Simulation summary

r2SCAN gives GaCaLi [P-6m2, hexagonal] an enthalpy of formation of -0.29 eV atom⁻¹.
PBE+D3(BJ) predicts that NbWSSe3 [P3m1] has an enthalpy of formation of -0.79 eV atom⁻¹.
r2SCAN gives Ti2Co [Fm-3m, cubic] (remark: doubtful: it includes the strain energy of another functional's geometry) an enthalpy of formation of 0.04 eV atom⁻¹.
r2SCAN gives silicon carbide [P63/mmc, hexagonal] an enthalpy of formation of 0.50 eV atom⁻¹. In experiments on SiC (phase not stated), the formation enthalpy is -65.3 kJ/mol (298 K, marked uncertain).